Simulation summary

Formula; Space group; Method; Result; measured
AlSi3; Imma; DFT-r2SCAN; "ρ_calc 2.40 g cm⁻³; E_hull (compound itself excluded from the hull) 59 meV per atom; cohesion energy 4.34 eV per atom; DOS at E_F 0.13 per eV per atom"; -
rhombohedral Li3S2; R-3, no. 148; DFT-r2SCAN; "ρ_calc 1.67 g cm⁻³; E_hull (compound itself excluded from the hull) 119 meV per atom; cohesion energy 3.36 eV per atom"; -
Sc2Si2N4Se; P21/c; r2SCAN+rVV10; "ρ_calc 3.67 g cm⁻³; E_hull (compound itself excluded from the hull) 187 meV per atom; cohesion energy 5.98 eV per atom"; -
Ag3RhHfO5; P-1; r2SCAN+rVV10; "ρ_calc 8.78 g cm⁻³; E_hull (compound itself excluded from the hull) 60 meV per atom; cohesion energy 5.08 eV per atom; DOS at E_F 0.27 per eV per atom"; -
orthorhombic SrNb; Pbcm, no. 57; DFT-r2SCAN; "ρ_calc 4.22 g cm⁻³; cohesion energy 4.00 eV per atom; DOS at E_F 0.773 per eV per atom"; -
triclinic BaSc2(SeO3)4; P-1, no. 2; r2SCAN+rVV10; "ρ_calc 4.17 g cm⁻³; E_hull (compound itself excluded from the hull) -23 meV per atom; cohesion energy 4.96 eV per atom"; -
orthorhombic TbTiVN4; Pna21, no. 33; DFT-r2SCAN; "ρ_calc 5.68 g cm⁻³; E_hull (compound itself excluded from the hull) -2 meV per atom"; -
rhombohedral Fe3NiGe4; R3, no. 146; DFT-r2SCAN; "ρ_calc 8.30 g cm⁻³; E_hull (compound itself excluded from the hull) 154 meV per atom; cohesion energy 4.22 eV per atom; DOS at E_F 0.21 per eV per atom"; -
triclinic AuCrF3; P1, no. 1; r2SCAN+U; "ρ_calc 7.76 g cm⁻³; E_hull (compound itself excluded from the hull) 72 meV per atom; DOS at E_F 0.07 per eV per atom"; -
orthorhombic ScNi2B; Pnma, no. 62; DFT-r2SCAN; "ρ_calc 6.39 g cm⁻³; E_hull (compound itself excluded from the hull) 54 meV per atom; cohesion energy 5.41 eV per atom; DOS at E_F 0.54 per eV per atom"; -
hexagonal Al4SiC4; -; DFT-r2SCAN; "ρ_calc 3.03 g cm⁻³; E_hull (compound itself excluded from the hull) 149 meV per atom; cohesion energy 5.59 eV per atom"; density 3.03 g/cm³ (hexagonal)
tetragonal Sc3TiO2N2; P4/mmm, no. 123; DFT-r2SCAN; "ρ_calc 4.69 g cm⁻³; cohesion energy 6.62 eV per atom; DOS at E_F 0.303 per eV per atom"; -
monoclinic Y2CrO6; Pc, no. 7; DFT-r2SCAN; "ρ_calc 4.63 g cm⁻³; cohesion energy 6.21 eV per atom"; -
trigonal IrVO3; P-31m, no. 162; DFT-r2SCAN; "ρ_calc 9.37 g cm⁻³; E_hull (compound itself excluded from the hull) 75 meV per atom; cohesion energy 5.87 eV per atom; DOS at E_F 0.41 per eV per atom"; -
orthorhombic ScBO3 (scandium borate); Cmcm, no. 63; DFT-r2SCAN; "ρ_calc 3.30 g cm⁻³; E_hull (compound itself excluded from the hull) 34 meV per atom; cohesion energy 6.99 eV per atom"; ScBO3 (calcite type, R-3c): density 3.45 g/cm³
TlMnO3; Pnma; DFT-r2SCAN; "ρ_calc 9.06 g cm⁻³; E_hull (compound itself excluded from the hull) 108 meV per atom; cohesion energy 4.19 eV per atom; DOS at E_F 0.16 per eV per atom"; -
monoclinic Mn2WO7; C2/c, no. 15; r2SCAN+U+rVV10; "ρ_calc 6.64 g cm⁻³; E_hull (compound itself excluded from the hull) 67 meV per atom"; -
tetragonal NaCdP; P4/nmm, no. 129; DFT-r2SCAN; "ρ_calc 4.17 g cm⁻³; E_hull (compound itself excluded from the hull) 39 meV per atom; cohesion energy 2.26 eV per atom"; -
RuWO4N; P-421m; r2SCAN+rVV10; "ρ_calc 7.79 g cm⁻³; E_hull (compound itself excluded from the hull) 4 meV per atom; cohesion energy 6.07 eV per atom"; -
WFeBi2; P-3m1; r2SCAN+rVV10; "ρ_calc 12.11 g cm⁻³; E_hull (compound itself excluded from the hull) 775 meV per atom; cohesion energy 3.83 eV per atom; DOS at E_F 0.62 per eV per atom"; -
cubic Rb2CuFeCl6; Fm-3m, no. 225; r2SCAN+U+rVV10; "ρ_calc 3.57 g cm⁻³; E_hull (compound itself excluded from the hull) 26 meV per atom"; -
Sr3ZrSe5; P-6m2; DFT-r2SCAN; "ρ_calc 4.40 g cm⁻³; E_hull (compound itself excluded from the hull) 228 meV per atom; cohesion energy 4.52 eV per atom; DOS at E_F 0.05 per eV per atom"; -
Al2SeF4; Fmmm; r2SCAN+rVV10; "ρ_calc 3.15 g cm⁻³; E_hull (compound itself excluded from the hull) 129 meV per atom; cohesion energy 5.05 eV per atom"; -
monoclinic CuRu2OI6; Cm, no. 8; r2SCAN+rVV10; "ρ_calc 5.80 g cm⁻³; E_hull (compound itself excluded from the hull) 91 meV per atom; cohesion energy 3.14 eV per atom; DOS at E_F 0.28 per eV per atom"; -